| Crystal | Symmetry | Case | Functional | Remark | Result |
|---|---|---|---|---|---|
| reaction cyclo[C(CH3)(Si)CHCHCHCH]* → (MeCp)* + Si* on Si-terminated ZrSi2(021) (axes c < a < b) | - | - | harmonic transition-state theory on optB88-vdW//rev-vdW-DF2 | the same calculation in rev-vdW-DF2 missed its lab check on barriers | log10 of the forward rate constant in s⁻¹ at 200 °C 9.4; log10 of the forward rate constant in s⁻¹ at 300 °C 9.9; log10 of the forward rate constant in s⁻¹ at 400 °C 10.2; log10(k_rev/s⁻¹) at 300 °C, per site at unit coverages 7.0 |
| amorphous HfO2 with 6.7 OH groups/nm² | - | Al atom (bonded to 3 N, and to O of the surface) of intact adsorbed Al(NMe2)3, coverage = 0.84/nm2 | PBEsol ΔSCF on r2SCAN+rVV10 geometries | not checked against measurements; one small patch, and a learned potential made the glass; at best metastable, as a reacted form is lower | core-level Al 2p3/2 binding-energy shift (relative to Al bonded to 3 N in gaseous Al(NMe2)3) -0.64 eV |
| an extra Fe atom in hydrogenated amorphous silicon carbonitride (SiCN:H) with 39% H | - | charge 0, mean over cells | DD-PBE0 on r2SCAN geometries | not checked against measurements; the glass is a bond-switching model; charge or spin leaves the guest in some cells; an electronic state is unsure | overall barrier to travel 10 Å from the most stable position 2.73 eV |
| indium zinc oxide (amorphous, 5 In per 1 Zn) | - | In atom (with a share of the trapped electrons; neighbours O at 2.06, 2.11, 2.20 and 2.21 Å; nearest metal Zn at 3.06 Å; 2.06 Å from the defect) at an O vacancy (charge 0; the missing O was bonded to 3 In and 1 Zn; nearest metals In at 2.1 Å, Zn at 2.1 Å, In at 2.1 Å, In at 2.4 Å and In at 3.8 Å) | r2SCAN | a learned potential made the glass; it may ionize in a larger cell | number of s electrons gained within the atom's sphere on introducing the defect 0.10 |
| isolated slab with 6 metal-atom layers built from bulk P21/c Hf0.5Zr0.5O2 in the (001) orientation | - | Hf and Zr in alternate planes, 2×1 cell, bare, doped with 1 Ta for Hf and 1 N for O per 53 Å² cell, dopants in the middle layers | LDA on r2SCAN+rVV10 geometries | not checked against measurements; its sign can depend on which middle layer the dopants took | change with doping in E_vac(high) − E_vac(low), with high and low denoting the faces as ranked before doping 0.20 eV |
| titanium silicide (TiSi2) | Fddd, no. 70 | tungsten atoms randomly occupying titanium lattice sites, c = 11.9/100 per lattice site, or 36% relative to Ti sites only, static ions, directional average | LDA + Kubo-Greenwood on PBEsol geometries | - | ρ0 80.1 μΩ·cm; residual resistivity per unit defect concentration 6.7 μΩ cm per % of sites |
| amorphous mixed oxide of indium, gallium and zinc in the atomic proportions 1:3:2 | - | O atom (neighbours Zn at 1.98 Å (which has 5 O), In at 2.05 Å (5 O), In at 2.14 Å (6 O), In at 2.21 Å (6 O)), quenched, defect-free, sample ID 6, 1 eV broadening applied, energy calibrant: measured ZnO peak | LAK with a full core hole on r2SCAN geometries | not checked against measurements; a learned potential made the glass | O K-edge absorption intensity at the top of peak 1 of 3 (as a cross section) 1.01 Mb; O K-edge XANES peak height (absolute cross section, 2nd of 3 peaks) 0.68 Mb; O K-edge absorption cross section at the 3rd of 3 peaks 0.80 Mb |
| reaction Ti(CH3)2Cp2* → Ti(CH3)Cp2* + CH3* on N/Ti-terminated TiN(100) | - | - | RPBE//rev-vdW-DF2 | the barrier may be too low, as DFT didn't follow the whole path; the reactant is unbound in this method, so this means little; the top lies below the separated reactants or products | transition-state energy relative to the adsorbed reactant 0.28 eV |
| gas-phase silylation Ru(acac)2(CO)2 + SiH2Cl2 → Ru(SiHCl2)(acac)(CO)2 + Hacac | - | Hacac: acetylacetone (enol), acac: acetylacetonate | ωB97M-V//ωB97X-D3(BJ) | - | Eckart tunneling correction factor for the highest transition state at 100 °C 1.4; Eckart tunneling correction factor for the highest transition state at 200 °C 1.2; Eckart tunneling correction factor for the highest transition state at 300 °C 1.1; Eckart tunneling correction factor for the highest transition state at 400 °C 1.1 |
| amorphous mixed oxide of indium, gallium and zinc in the atomic proportions 10:1:1 | - | O atom (neighbours In at 2.05 Å (which has 4 O), In at 2.11 Å (5 O), In at 2.23 Å (5 O); 2.37 Å from the defect) at an O vacancy holding one H (charge -1; as H on metal; the missing O was bonded to 4 In; nearest metals In at 1.7 Å, In at 1.9 Å, In at 2.6 Å, In at 2.6 Å and In at 4.0 Å) | r2SCAN | such values missed their lab check; a learned potential made the glass; it may ionize in a larger cell; metals trap two of the electrons, and in HSE06 such forms are almost never as stable as charge +1 | ¹⁷O quadrupolar coupling constant C_Q 5.90 MHz; electric field gradient asymmetry parameter 0.65 |
| dimerized Si(100)-(2×1) slab with one Si–OH and one Si–H bond per dimer (all Si–OH on the same side of the row) | - | band of the Si-O stretch of OH bonded to Si (mixed with the bend of OH bonded to Si; one mode per cell) at the reacting site after the step O-H* + HfCl4 → O-HfCl3* + HCl, lateral cell size 1.2 nm² | rev-vdW-DF2 | the product may have lower forms | harmonic frequency 773 cm-1 |
| Br loss from MoO2Br2* to give MoO2Br* and Br* on the Si-terminated (112) facet of tetragonal-phase MoSi2 already carrying 19.4 Mo adatoms per nm² | - | simulation cell of 1.24 nm² in the surface plane | rev-vdW-DF2 | this method missed its lab check on clean surfaces' barriers; the surface itself rearranges; an adsorbed state may be short-lived; it may split as it lands; the layer rearranges into a lower form than its reference; only an estimate, as no saddle converged | transition-state energy relative to the adsorbed reactant 0.24 eV |
| tetragonal (P42/nmc) HfO2 with Ca on 6.25% of the cation sites and Nb on 12.5% of the cation sites | - | stress-free, one quasi-random Hf26Nb4Ca2O64 cell | r2SCAN+rVV10 | this method missed its lab check; the tetragonal cell is distorted, and is tetragonal only on average | relative energy with respect to the ferroelectric Pca2_1 phase 41.8 meV per formula unit |
| AlN(0001), with three F for every four top Al atoms | - | surface F atom (bonded to Al; 0.2 Å below the adsorbate-free surface's top heavy atom; one of 3 alike) beside intact adsorbed H2O, coverage 1.00 per nm² | r2SCAN ΔSCF on r2SCAN+rVV10 geometries | its lab check passed, but had no case like this; the slab has an unscreened polarization field; the slab's own field lowers the top's lines by roughly 0.55 eV against the substrate's; a bond of the surface opens | EB(F 1s) (adsorbate-free surface E_vac = 0, calibrated to one experimental line) 690.85 eV |
| tetragonal ZrO2:S (P42/nmc), 1.56% anion-site substitution | - | fully relaxed Zr32O63S supercell | r2SCAN+rVV10 | - | Zr effective coordination number 6.4; mean bond length around Zr 2.147 Å; O effective coordination number 3.2; mean bond length around O 2.146 Å; S effective coordination number 3.8; mean bond length around S 2.484 Å |
| Ti substituting for Cu at the coincidence interface of Al-terminated θ-CuAl2(001) with Ti(0001) | - | areal solute density 1/1.08 nm⁻², commensurate 3:15 surface cells, θ = 15°, ε(Ti) = 0.1%, -3.6% | PBEsol | not checked against measurements; an idealized interface, with no sites tried inside the Ti; the partner has distorted; the interface was relaxed in a higher electronic state; the solute relaxes over 1 Å off that site | energy change on moving the solute from a substitutional site in bulk CuAl2 to the most stable segregation site -1.04 eV |
| ZrSiO4 | I41/amd, no. 141 | P_Si–F_O center, charge +1, spin 1/2, about Cs symmetry, nucleus: Zr with 7 O at 2.11 to 2.27 Å and 1 F at 2.23 Å, 3.53 Å from the atom with the most spin | PBEsol on HSE06 geometries | this charge is never the stable one | ⁹¹Zr quadrupole coupling constant CQ -25.6 MHz; atomic spin population (Voronoi partitioning) 0.018 electrons |
| tellurium diffusion along the CSL heterointerface of Rh(111) and Al-terminated α-phase Al2O3(0001) | - | surface cell ratio 3:1, misorientation 30°, ε1 = -2.2% and ε2 = -2.2% in Al2O3 | RPBE | the same calculation in r2SCAN missed its lab check; an idealized interface; the cell's two interfaces act on each other across the thin layer | activation energy for diffusion along [-101] (including any defect formation energy) 1.75 eV; activation energy for diffusion along [1-21] (including any defect formation energy) 1.75 eV; minimum activation energy over directions, referenced to bulk diffusion -1.16 eV; activation energy of the triple product sδD_gb minus that of bulk diffusion (easiest direction) -2.03 eV |
| the reaction CC(CF3)O* → CF3CO* + C* on Ir(100) | - | - | harmonic transition-state theory on RPBE//rev-vdW-DF2 | - | log10 of the forward rate constant in s⁻¹ at 200 °C 4.5; log10 of the forward rate constant in s⁻¹ at 300 °C 6.0; log10 of the forward rate constant in s⁻¹ at 400 °C 7.0; log10(k_rev/s⁻¹) at 300 °C, per site at unit coverages -0.6 |
| 4H-SiC | P63mc, no. 186 | Be_Si–As_Si center, minimum-energy configuration at every charge state | DD-r2SCAN | not checked against measurements | lowest eigenvalue of the elastic dipole tensor in charge state 0 (positive for lattice expansion) 0.9 eV; second-largest principal component of the elastic dipole tensor for charge state 0 (positive if the defect expands the lattice) 3.1 eV; highest principal component of the elastic dipole tensor, P_max (charge state 0, positive for expansion of the host) 3.3 eV |
| Nb_6/SiO2(101) (α-cristobalite, 2.4 OSiMe3 nm⁻², 2.4 OH nm⁻²) | - | most stable structure located, not reacted with the substrate | rev-vdW-DF2 | the same calculation in r2SCAN+rVV10 missed its lab check; may include a change of the surface itself; an atom lies within the surface; rests on an intact structure that is metastable against reacting with the surface; the program warned about an electronic state; a cluster reacted with the surface in this method; the flat form isn't level | energy released per atom on forming the adsorbed cluster from free gas-phase atoms (positive if exothermic) 4.71 eV |
| amorphous In-Ga-Zn oxide (In:Ga:Zn = 3:1:1) | - | O atom (neighbours Zn at 2.00 Å (which has 4 O), In at 2.10 Å (6 O), In at 2.17 Å (3 O); 2.48 Å from the defect) at an O vacancy with one H 2.7 Å away (charge -1; as H on metal; the missing O was bonded to 4 In; the metals nearest to the vacant site are In at 1.9 Å, In at 2.3 Å, In at 2.6 Å, In at 2.7 Å and In at 2.8 Å) | r2SCAN ΔSCF | not checked against measurements; a learned potential made the glass; it may ionize in a larger cell; metals trap two of the electrons, and in HSE06 such forms are almost never as stable as charge +1; without the cell's charged background, about 0.2 eV higher per unit of positive charge | ΔBE(O 1s) relative to the O mean in the defect-free film -0.96 eV |
| titanium carbide (TiC) | Fm-3m, no. 225 | Rh_i | PBEsol on r2SCAN geometries | not checked against measurements; it pushes an atom of C off its site | solution energy of Rh relative to bulk Rh 6.78 eV |
| the reaction N2H4* → NH2NH* + H* on Rh(111) precovered with 1.9 (MeCp) per nm² | - | 1.57 nm² cell | r2SCAN+rVV10//rev-vdW-DF2 | not checked against measurements; the slab's lower magnetic state isn't used | reaction energy with each species adsorbed separately -0.53 eV |